DFT results

formula & space group & system & functional & remark & result \\
\hline
TlBiF8 & P-1 & - & r2SCAN+rVV10 & - & formation energy -1.99 eV/atom \\
CaCuAl2 & Cmcm & - & DFT (r2SCAN) & - & density 3.41 g/cm³; energy above competing phases -19 meV/atom; states at Fermi level 0.35 per eV per atom \\
Ru$_{3}$Sn/Ru(0001) (T = 200 °C, p = 100 Pa) & - & - & our DFT code (PBE) & - & lowest exchange energy with the second layer 2.41 eV; barrier of O + H 1.52 eV; barrier of OH + H 0.97 eV; log10 of the cleaning time in seconds 2.34 \\
YAgTe2 & P3m1 & wavelength: 10600 & at 10600 nm, r2SCAN carried to HSE06's gap by Miller's rule & - & largest phase-matched effective d at 10600 nm 29.19 pm/V; phase-matched d²/n³ at 10600 nm 37.92 pm²/V²; powder's d at 10600 nm 22.02 pm/V; largest d for like polarisations at 10600 nm 33.27 pm/V \\
HfO2: monoclinic HfO2 with 3 C, 1 F and 1 H added, and 3 O removed, in charge state +2, structure eeb7d3 & - & - & our DFT code (PBEsol) & - & energy from the start -4.68 eV \\
Cs2LiScBr6 & R-3m & - & r2SCAN+rVV10 & - & formation energy -2.03 eV/atom \\
Y4Sb3 & I-43d & - & DFT-PBE & - & density 6.14 g/cm³; energy above competing phases 23 meV/atom; cohesive energy 4.59 eV/atom; states at Fermi level 1.05 per eV per atom \\
orthorhombic Tm$_{2}$MgNi$_{4}$In & No. 25 & - & DFT-PBEsol & - & formation energy -0.43 eV/atom \\
WS2, doped with 10^19 cm⁻³ As, grown at 900 °C with anion share 0.1 & - & - & VASP (PBEsol) & - & log10 of the holes per cm³ 18.40; supersaturation -0.266 eV \\
tetragonal ScCu$_{2}$GeSi & No. 107 & - & DFT (r2SCAN) & - & volume 15.0 Å³/atom \\
orthorhombic Sr$_{4}$PCl$_{5}$ & No. 71 & - & hybrid DFT (HSE06) & - & computed least direct gap 2.69 eV \\
BaYb4Si5 & Cmcm & (010) surface & r2SCAN+rVV10 & - & work function 2.45 eV \\
orthorhombic NbIrGe & No. 62 & compare: structure & RPBE & - & band gap in RPBE 0.00 eV \\
Pt$_{3}$Ru/Ir/Ru(0001) under +2% strain & - & - & RPBE with the computational hydrogen electrode & - & overpotential of oxygen reduction 1.18 V; overpotential of hydrogen evolution 0.08 V \\
CaAuAl & Pnma & - & DFT-PBE & - & formation energy -0.71 eV/atom \\
orthorhombic Ba$_{4}$La$_{2}$Bi$_{3}$ & No. 69 & (001) surface plane & DFT-PBE & - & work function 1.81 eV \\
CuBr, doped with 10^16 cm⁻³ Na, grown at 190 °C with anion share 0.7 and 10^0 bar of hydrogen & - & - & VASP (PBEsol with hybrid band edges) & hydrogen from H2 or its compound with the anion, whichever gives it the lower chemical potential & log10 of the holes per cm³ 15.11; acceptor level 0.238 eV; log10 of the compensating charge per cm³ 19.24; log10 of the solubility per cm³ 17.75; supersaturation -0.161 eV \\
rhombohedral YRhO$_{3}$ & No. 167 & - & DFT (r2SCAN) & - & formation energy -2.35 eV/atom \\
trigonal CuScS$_{2}$ & No. 156 & spin polarization neglected & r2SCAN+rVV10 & - & formation energy -1.50 eV/atom \\
hexagonal Cs$_{2}$Pt (caesium platinide) & No. 194 & (10-11) surface plane & DFT-PBE & perhaps lowered by a distortion & surface energy 0.13 J/m2 \\
tetragonal ScCu$_{4}$Al$_{8}$H & No. 139 & spin polarization neglected & DFT (r2SCAN) & - & density 4.47 g/cm³; cohesive energy 3.85 eV/atom; states at Fermi level 0.296 per eV per atom \\
MgPd3 & P63/mmc & - & DFT (r2SCAN) & - & formation energy -0.45 eV/atom \\
tetragonal Mg$_{10}$Pd$_{11}$Au$_{2}$ & No. 139 & - & DFT (r2SCAN) & - & magnetic moment 0.00 μB/atom \\
monoclinic Ca$_{2}$Ni$_{2}$Al & No. 15 & - & DFT (r2SCAN) & - & formation energy -0.29 eV/atom \\
Rb3MoHO4 & I4/mcm & - & DFT (r2SCAN) & - & density 3.73 g/cm³; energy above competing phases 0 meV/atom; cohesive energy 4.22 eV/atom \\
trigonal PbTi$_{2}$O$_{6}$ & No. 162 & - & r2SCAN+rVV10 & - & density 6.50 g/cm³; energy above competing phases 14 meV/atom; cohesive energy 5.92 eV/atom \\
PdPtAg & Imm2 & (110) surface & DFT (r2SCAN) & - & work function 5.15 eV \\
CsRbZnO2 & Ima2 & - & hybrid DFT (HSE06) & - & computed least direct gap 3.52 eV \\
hexagonal ScAgPb & No. 186 & (10-12) surface plane & DFT (r2SCAN) & - & adsorption energy of whole CH4 in r2SCAN -0.25 eV \\
Be-ZIF with Cl at the 2-position and H at the 4- and 5-positions of the linker & - & - & our DFT code (PBE-D3) & - & stiffness under even strain 14.4 GPa; refractive index 1.422; static permittivity 2.21 \\
KAcRh4As4 & Cmmm & (100) surface & r2SCAN+rVV10 & - & surface energy 0.81 J/m2 \\
RbLaO2 & R-3m & - & DFT (r2SCAN) & - & density 5.38 g/cm³; energy above competing phases -102 meV/atom \\